With optB88-vdW, we obtain for CsCl-type RuAl (+4.5% shear deformation between [001] and [110]) a density of states within about 0.2 eV of the Fermi level of 0.811 states/eV per atom, a mean Fermi velocity of 5.424 10⁵ m/s, an energy relative to the unstrained cell of 9.916 meV/atom and a shear stress of 5.175 GPa. Calculations on TaRh2Ga (space group I4/mmm) (on the lattice of HfRh2Ga) with LAK yield a density of states within about 0.2 eV of the Fermi level of 0.588 states/eV per atom and a mean Fermi velocity of 2.866 10⁵ m/s. Calculations on Cu2CdGeSeTe3 (space group Cm, monoclinic) (ε_biax = +0.75% in the (001) plane) with optB86b-vdW yield a density of states within about 0.2 eV of the Fermi level of 0.052 states/eV per atom. With MS2, we obtain for SrGa2B2N (space group I4/mmm, tetragonal) a density of states within about 0.2 eV of the Fermi level of 0.199 states/eV per atom. With TM, we obtain for AuGeAs2 (space group C2/m, monoclinic) (ε_biax = +3% in the (100) plane) a density of states within about 0.2 eV of the Fermi level of 0.307 states/eV per atom, a mean Fermi velocity of 8.989 10⁵ m/s, an energy relative to the unstrained cell of 17.16 meV/atom and a mean in-plane stress, positive in tension of 4.494 GPa. With HSE06, we obtain for La2CuC (space group Immm, orthorhombic) a density of states within about 0.2 eV of the Fermi level of 0.532 states/eV per atom and a mean Fermi velocity of 3.954 10⁵ m/s. Calculations on ScPdCu (space group Cmcm, orthorhombic) with r²SCAN yield a density of states within about 0.2 eV of the Fermi level of 0.670 states/eV per atom, a Drude plasma energy (mean over directions) of 4.626 eV and a resistivity times mean free path, ρλ (mean over directions) of 12.04 10⁻¹⁶ Ω m². With mBEEF, we obtain for ScAg2Ga2 (space group I4/mmm, tetragonal) (lattice parameters set to YAg2Ga2 values) (remark: doubtful: a control may not isolate what it is meant to, or may not be quite as described) a density of states within about 0.2 eV of the Fermi level of 0.528 states/eV per atom. Calculations on Mg2Sc6C (space group Fm-3m, cubic) (lattice parameters set to Mg2Sc6O values) with LDA yield a density of states within about 0.2 eV of the Fermi level of 1.396 states/eV per atom. With BEEF-vdW, we obtain for CaAg2As2 (space group P-3m1) a density of states within about 0.2 eV of the Fermi level of 0.571 states/eV per atom. With GGA-PBEsol, we obtain for PdSi2 (space group Fm-3m, cubic) (lattice parameters set to PdAl2 values) a density of states within about 0.2 eV of the Fermi level of 0.333 states/eV per atom and a mean Fermi velocity of 8.016 10⁵ m/s. Calculations on TiMoAu (space group P4/nmm, tetragonal) (lattice parameters set to TiNbAu values) with GGA-PBEsol yield a density of states within about 0.2 eV of the Fermi level of 0.581 states/eV per atom, a Drude plasma energy (mean over directions) of 3.916 eV, a Drude plasma energy (in the basal plane) of 4.102 eV, a Drude plasma energy (along c) of 3.514 eV, a resistivity times mean free path, ρλ (mean over directions) of 14.06 10⁻¹⁶ Ω m² and a resistivity times mean free path, ρλ (in the basal plane) of 13.10 10⁻¹⁶ Ω m². Calculations on A15 V3Ir (+3.6% equibiaxial strain in (111), other strain components zero) with WC yield a density of states within about 0.2 eV of the Fermi level of 0.727 states/eV per atom. Calculations on ordered Ti0.75Zr0.25C (space group P-6m2, hexagonal) with HSE06 yield a density of states within about 0.2 eV of the Fermi level of 0.128 states/eV per atom. With LDA, we obtain for Pd3Zn (space group Pm-3m, cubic) (ε_biax = +0.75% in the (001) plane) a density of states within about 0.2 eV of the Fermi level of 0.990 states/eV per atom, a mean Fermi velocity of 3.711 10⁵ m/s, an energy relative to the unstrained cell of 0.604 meV/atom and a mean in-plane stress, positive in tension of 0.790 GPa. Calculations on V2CuSi (space group P4/mmm, tetragonal) (lattice parameters set to V2CuAl values) with rMS-RPBEl yield a density of states within about 0.2 eV of the Fermi level of 0.519 states/eV per atom. With r²SCAN, we obtain for Ta3Ti3Ge2Si (space group P-62m) a density of states within about 0.2 eV of the Fermi level of 0.746 states/eV per atom. Calculations on MnCo2Al4 (space group R-3m, rhombohedral) with r²SCAN (remark: not the ground state) yield a density of states within about 0.2 eV of the Fermi level of 0.365 states/eV per atom, a spin polarisation near the Fermi level of -28.65 % and a largest spin moment on one atom of 3.272 μB. Calculations on AuB3 (space group P-6m2, hexagonal) (lattice parameters set to IrB3 values) with r²SCAN yield a density of states within about 0.2 eV of the Fermi level of 0.053 states/eV per atom, a Drude plasma energy (mean over directions) of 4.277 eV, a Drude plasma energy (in the basal plane) of 4.081 eV, a Drude plasma energy (along c) of 4.646 eV, a resistivity times mean free path, ρλ (mean over directions) of 29.33 10⁻¹⁶ Ω m² and a resistivity times mean free path, ρλ (in the basal plane) of 32.38 10⁻¹⁶ Ω m². Calculations on MgPd5Te (space group P4/mmm, tetragonal) with HSE06 yield a density of states within about 0.2 eV of the Fermi level of 0.227 states/eV per atom. With vdW-DF-cx, we obtain for Ta3NbW2Cu2 (space group Pmm2) a density of states within about 0.2 eV of the Fermi level of 0.865 states/eV per atom. Calculations on MoPt2S6 (space group C2/m, monoclinic) with r2SCAN+rVV10 yield a density of states within about 0.2 eV of the Fermi level of 0.156 states/eV per atom, a spin polarisation near the Fermi level of 91.46 % and a largest spin moment on one atom of 1.495 μB. With SCAN, we obtain for ZrTaSi (space group P4/nmm, tetragonal) a density of states within about 0.2 eV of the Fermi level of 0.413 states/eV per atom. Calculations on Cu5In (space group C2/m, monoclinic) (+3% equibiaxial strain in (001), other strain components zero) with r²SCAN yield a density of states within about 0.2 eV of the Fermi level of 0.309 states/eV per atom and a mean in-plane stress, positive in tension of 7.596 GPa.